First-principles data

Calculations on orthorhombic As2K2Pt (Pnma, No. 62) with r2SCAN, on the structure from r2SCAN, of the electrons alone, at long wavelengths yield a r2SCAN refractive index of 2.445 and a r2SCAN birefringence of 0.718.
Calculations on NSF (P1) with r2SCAN, on the structure from r2SCAN+D4, of the electrons alone yield a r2SCAN refractive index of 1.653 and a r2SCAN birefringence of 0.449.
Calculations on tetragonal MgP2Zn2 (P42/nmc, No. 137) with r2SCAN, on the structure from HSEsol, of the electrons alone, at long wavelengths yield a r2SCAN refractive index of 2.982 and a r2SCAN birefringence of 0.002.
With r2SCAN, on the structure from r2SCAN, of the electrons alone, at long wavelengths, we obtain for monoclinic Ag2C4CdN4 (C2/m, No. 12) a r2SCAN refractive index of 1.779 and a r2SCAN birefringence of 0.218.
With r2SCAN, on the structure from HSEsol, of the electrons alone, at long wavelengths, we obtain for orthorhombic Ca2N2Pd (Cmc21, No. 36) a r2SCAN refractive index of 2.918 and a r2SCAN birefringence of 0.585.